First-principles data

Calculations on tetragonal ordered Sc<sub>0.75</sub>In<sub>0.25</sub>N (I4/mmm, tetragonal) with PET-OMat-S+D3(BJ) (machine-learned potential) yield a mean atomic volume of 11.6 A^3/atom.